Computed values

a-GaZnO (Ga:Zn = 1:1), Zn atom (bonded to 3 O and 1 H; to 4 O without the defect; 1.72 Å from the defect) at an O vacancy holding one H (charge -1; as H on metal; the missing O was bonded to 2 Ga and 1 Zn; nearest metals Ga at 1.2 Å, Ga at 1.8 Å, Zn at 2.1 Å, Ga at 3.4 Å and Ga at 3.7 Å) by r2SCAN meta-GGA (remark: not checked against measurements; a learned potential made the glass; metals trap two of the electrons; without the cell's charged background, about 0.2 eV higher per unit of positive charge; with the core hole its sign may differ) → initial-state ΔBE(Zn 1s) vs. the Zn mean in the defect-free film 0.63 eV, ΔE<sub>B</sub>(Zn 1s, initial state) with respect to the same site in the defect-free cell 0.68 eV
a-InZnO (In:Zn = 1:5), Zn atom (bonded to 4 O; 3.94 Å from the defect) at an O vacancy holding one H (charge -1; as H on metal; the missing O was bonded to 2 In and 2 Zn; nearest metals Zn at 1.8 Å, Zn at 2.0 Å, In at 2.3 Å, In at 2.7 Å and Zn at 3.4 Å) by r2SCAN meta-GGA (remark: not checked against measurements; a learned potential made the glass; it may ionize in a larger cell; metals trap two of the electrons, and in HSE06 such forms are almost never as stable as charge +1; without the cell's charged background, about 0.2 eV higher per unit of positive charge; with the core hole its sign may differ) → initial-state ΔBE(Zn 1s) vs. the Zn mean in the defect-free film -0.15 eV, ΔE<sub>B</sub>(Zn 1s, initial state) with respect to the same site in the defect-free cell -0.04 eV
amorphous In-Ga-Zn oxide (In:Ga:Zn = 5:1:3), Zn atom (bonded to 4 O; 2.45 Å from the defect) at interstitial H (charge +1; as a hydroxyl; nearest metals Zn at 2.4 Å, Zn at 2.5 Å, Zn at 2.5 Å, In at 2.6 Å and In at 2.7 Å) by r2SCAN meta-GGA (remark: not checked against measurements; a learned potential made the glass; the structure isn't a minimum in HSE06; includes a lasting rearrangement of the glass; without the cell's charged background, about 0.2 eV higher per unit of positive charge; with the core hole its sign may differ) → initial-state ΔBE(Zn 1s) vs. the Zn mean in the defect-free film 0.10 eV, ΔE<sub>B</sub>(Zn 1s, initial state) with respect to the same site in the defect-free cell 0.20 eV
a-InZnO (In:Zn = 1:2), Zn atom (bonded to 4 O and 1 H; to 4 O without the defect; 1.93 Å from the defect) at interstitial H (charge -1; as H on metal; nearest metals Zn at 1.9 Å, In at 1.9 Å, Zn at 1.9 Å, Zn at 3.2 Å and Zn at 3.2 Å) by r2SCAN meta-GGA (remark: not checked against measurements; a learned potential made the glass; usually not the lowest form at this charge; includes a lasting rearrangement of the glass; without the cell's charged background, about 0.2 eV higher per unit of positive charge; with the core hole its sign may differ) → initial-state ΔBE(Zn 1s) vs. the Zn mean in the defect-free film 0.17 eV, ΔE<sub>B</sub>(Zn 1s, initial state) with respect to the same site in the defect-free cell -0.13 eV
amorphous In-Ga-Zn-O (In:Ga:Zn = 1:1:4), Zn atom (bonded to 4 O; 3.97 Å from the defect) at an O vacancy (charge 0; the missing O was bonded to 1 In and 2 Zn; nearest metals Zn at 1.6 Å, Zn at 1.7 Å, In at 1.8 Å, Zn at 2.8 Å and In at 3.0 Å) by r2SCAN meta-GGA (remark: not checked against measurements; a learned potential made the glass; with the core hole its sign may differ) → initial-state ΔBE(Zn 1s) vs. the Zn mean in the defect-free film 0.13 eV, ΔE<sub>B</sub>(Zn 1s, initial state) with respect to the same site in the defect-free cell -0.14 eV
amorphous InGaZnO<sub>4</sub> quenched at 3 K/ps, Zn atom (bonded to 4 O; 3.27 Å from the defect) at an O vacancy holding one H (charge -1; as H on metal; the missing O was bonded to 2 In and 1 Zn; nearest metals In at 1.8 Å, In at 1.9 Å, Zn at 2.2 Å, Ga at 3.3 Å and Zn at 3.5 Å) by r2SCAN meta-GGA (remark: not checked against measurements; a learned potential made the glass; it may ionize in a larger cell; metals trap two of the electrons, and in HSE06 such forms are almost never as stable as charge +1; without the cell's charged background, about 0.2 eV higher per unit of positive charge; with the core hole its sign may differ) → initial-state ΔBE(Zn 1s) vs. the Zn mean in the defect-free film 0.10 eV, ΔE<sub>B</sub>(Zn 1s, initial state) with respect to the same site in the defect-free cell -0.01 eV
a-GaZnO (Ga:Zn = 1:2), Zn atom (neighbours O at 1.94, 1.95, 1.97 and 2.05 Å; nearest metal Zn at 2.74 Å), pristine, quenched model 5 by r2SCAN meta-GGA (remark: not checked against measurements; a learned potential made the glass) → initial-state ΔBE(Zn 1s) vs. the Zn mean in the defect-free film 0.27 eV
amorphous In-Ga-Zn-O (In:Ga:Zn = 3:2:1), Zn atom (bonded to 5 O; 3.85 Å from the defect) at an O vacancy holding two H (charge +2; as one H on metal and a hydroxyl; the missing O was bonded to 2 In and 1 Ga; nearest metals In at 2.0 Å, In at 2.1 Å, Ga at 2.8 Å, Ga at 3.0 Å and Ga at 3.4 Å) by r2SCAN meta-GGA (remark: not checked against measurements; a learned potential made the glass; without the cell's charged background, about 0.2 eV higher per unit of positive charge; with the core hole its sign may differ) → initial-state ΔBE(Zn 1s) vs. the Zn mean in the defect-free film -0.03 eV, ΔE<sub>B</sub>(Zn 1s, initial state) with respect to the same site in the defect-free cell 0.11 eV